DFT results

Compound & Symmetry & Case & Method & Remark & Result & experimental value \\
\hline
orthorhombic InSSeTa & Pmm2 & 1/1 superlattice & revPBE & - & volume 23.8 A^3/atom & - \\
NbCr2RuN2 & P4mm & - & DFT-LDA & - & magnetic moment 0.00 μ_B/atom & - \\
rhombohedral Bi$_{2}$FeO$_{6}$Ru & R3 & 1/1 superlattice & HSE06 hybrid DFT & doubtful & magnetic moment 0.40 μ_B/atom & - \\
TaHfVC2 & R3m & - & MACE-MPA-0 (machine-learned potential) & - & formation energy per atom -0.52 eV atom⁻¹ & - \\
orthorhombic AsNbPTa & Pmm2 & 1/1 superlattice & r2SCAN meta-GGA & - & mean density of states in a window of roughly ±0.4 eV centred on E$_{F}$ 0.216 states/eV per atom & - \\
Cl$_{2}$InY & - & free-standing 2D crystal, bilayer, 180° twist, Cl on top of Y & PBE+D3(BJ) & - & length of lattice vector a 3.613 Å; average nearest-neighbor distance 2.744 Å; vertical height h between the lowest and highest atoms 15.04 Å; vertical separation of the two layer centers 9.002 Å & - \\
wurtzite AlSb & P63mc & - & DFT (PBE) & - & electron effective mass 0.15 m_0 & AlSb (zincblende, F-43m): electron mass = 0.39 m_e (X minimum) \\
CoNiCu2Al4 & P4/mmm & 1 + 1 superlattice & DFT (PBE) & - & mean density of states in a window of roughly ±0.4 eV centred on E$_{F}$ 0.308 states/eV per atom; spin polarisation near the Fermi level -1.58 %; highest spin moment of any atom 0.541 μ_B & - \\
In$_{2}$Te$_{3}$ & - & free-standing 2D crystal & rVV10 & doubtful: it includes the strain energy of another functional's geometry & formation energy per atom -0.11 eV atom⁻¹ & - \\
hexagonal N$_{3}$NbTa$_{2}$ & P$\bar{6}$2m & - & r²SCAN+rVV10 & - & theoretical E$_{g}$ 0.00 eV & - \\
tetragonal Al$_{2}$GeMn$_{2}$Si & P4mm & 1/1 superlattice & BLYP & - & magnetic moment 0.55 μ_B/atom & - \\
BiSbSeTe$_{2}$ & - & free-standing 2D crystal, parallel bilayer, Te-on-Sb stacking & PBE+D3(BJ) & - & interlayer binding energy of the bilayer 0.382 J/m2 & - \\
Pd2CoNiGe2Si2 & Pm & 2 + 2 superlattice & MACE-MPA-0 (machine-learned potential) & - & volume 14.1 A^3/atom & - \\
BiSbSe$_{3}$ & - & free-standing 2D crystal, bilayer, 180° twist, Se on top of Se & HSE06 hybrid DFT & - & theoretical lowest direct band-gap energy E$_{dir}$ 1.072 eV & - \\
orthorhombic AsPTa$_{2}$ & Imm2 & - & SevenNet-0 (machine-learned potential) & - & Voigt–Reuss–Hill shear modulus 59.54 GPa; Young's modulus (Voigt–Reuss–Hill average) 160.5 GPa; maximum zone-centre vibrational frequency of the computational cell 331.2 cm⁻¹ & - \\
monoclinic CHfNZr & Pm & 2/2 superlattice & r²SCAN+rVV10 & doubtful: it includes the strain energy of another functional's geometry & formation energy per atom -1.62 eV atom⁻¹ & - \\